Calculated properties

NiAs-type PtBi (space group P63/mmc); r²SCAN; incompressibility 119 GPa